The (001) surface of LaMn2Si2 (I4/mmm) was studied in RPBE, where its DFT-RPBE adsorption energy E_ads of N equals -1.04 eV.
Within RPBE, C15 LaRu2(111) is found to have a DFT-RPBE adsorption energy E_ads of N of -1.14 eV.